Calculated properties

crystal	space group	case	functional	result
ZnGa2GeO6	R3	-	SevenNet-l3i5+D3(BJ) (machine-learned potential)	formation energy per atom -1.76 eV/atom
NiCuAl	Imma	at a pressure of 4.5 GPa	DFT (PBEsol)	D(E) averaged from about 0.2 eV below to about 0.2 eV above EF 0.490 states/eV per atom
BiSb3Se3	R-3m	-	rVV10	V/N 30.3 Å³/atom
Hf2Ge2TiO10	R3m	-	DFT (PBEsol)	V/N 9.7 Å³/atom